First-principles data

tetragonal Sn (110) grown on hexagonal YGa2 (10-11), coincidence cell 2 was studied in r2SCAN+rVV10, where its work of separation (WoS) equals 1.50 J m⁻², its shortest interatomic distance across the interface equals 2.64 angstrom and its contact potential equals 0.413 eV.
Within r2SCAN+rVV10, tetragonal Ga2AsP (100) [zincblende (110)] grown on rhombohedral KErS2 (10-14) is found to have a work of separation (WoS) of 0.675 J m⁻², a shortest interatomic distance across the interface of 2.43 angstrom and an interface dipole of 1.34 eV.